First-principles data

Calculations on GaAl7N4As4 [R3m] with PET-OMAD-S (machine-learned potential) yield a formation energy of -0.5 eV per atom.
Calculations on Ta₂InC [R3m, No. 160] with RPA@r2SCAN yield a formation energy of -0.5 eV per atom.
Calculations on Pt₃IrSi₂ [Cm, No. 8] with r2SCAN+rVV10 yield a formation energy of -0.8 eV per atom.
With DFT (LDA), we obtain for Ag₂ZnCl₄ [I4̄2m, No. 121] (remark: doubtful: it includes the strain energy of another functional's geometry) a formation energy of -0.8 eV per atom.
Calculations on Zr2Au [C2/m] with r2SCAN+SOC (remark: doubtful: it includes the strain energy of another functional's geometry) yield a formation energy of -0.5 eV per atom.
With DFT-HSE06, we obtain for BaSrCaMoO₆ [F4̄3m, No. 216] a formation energy of -2.7 eV per atom.
Calculations on Zn6Se5O [Pm] with DFT-HSE06 yield a formation energy of -0.9 eV per atom.
With AM05, we obtain for Y₂PtO₂ [I4/mmm, No. 139] a formation energy of -2.5 eV per atom.
With DFT-PBEsol, we obtain for MoSi₂C₃ [P6₃mc, No. 186] a formation energy of 0.1 eV per atom.
With PET-MAD-S 1.6+D3(BJ) (machine-learned potential), we obtain for RbAgPtF6 [P312] a formation energy of -1.9 eV per atom.
Calculations on Ag₂TiCrS₄ [P2/m, No. 10] with DFT-PBEsol yield a formation energy of -0.7 eV per atom.
Calculations on Cd₂AgAlTe₄ [I4̄2m, No. 121] with DFT-PBEsol yield a formation energy of -0.3 eV per atom.
With vdW-DF3-opt1, we obtain for ReSeTe [Pm, No. 6] a formation energy of 0.0 eV per atom.
With r2SCAN+SOC, we obtain for MgYSiGe₂ [P3m1, No. 156] a formation energy of -0.3 eV per atom.
With DFT-r2SCAN, we obtain for NaSr₂Nb₃O₁₀ [P4/mmm, No. 123] a formation energy of -3.0 eV per atom.
Calculations on V₃Hg [Pm3̄n, No. 223] with SevenNet-0 (machine-learned potential) yield a formation energy of 0.3 eV per atom.
With DFT-PBEsol, we obtain for MnSi₂ (manganese disilicide) [P4/mmm, No. 123] a formation energy of -0.4 eV per atom.
With DFT-HSE06, we obtain for CaMg₂Cd₂ [I4/mmm, No. 139] a formation energy of -0.2 eV per atom.
With PET-OMAD-S (machine-learned potential), we obtain for LiLaRhSb [F4̄3m, No. 216] a formation energy of -0.8 eV per atom.
With SOGGA11, we obtain for W2GeP [P4mm] a formation energy of -0.1 eV per atom.
With r2SCAN+D3(BJ)-ATM, we obtain for Sr₂LuBiO₆ [C2/m, No. 12] (remark: doubtful: it includes the strain energy of another functional's geometry) a formation energy of -2.7 eV per atom.
Calculations on Ba3Hf3Sb2P4 [P-1] with optB86b-vdW (remark: doubtful: it includes the strain energy of another functional's geometry) yield a formation energy of -1.0 eV per atom.
With AM05, we obtain for CoIn₂ [P4/mmm, No. 123] a formation energy of 0.0 eV per atom.
Calculations on HfNb₃Mo₂N₆ [P3m1, No. 156] with DFT-HSE06 yield a formation energy of -0.9 eV per atom.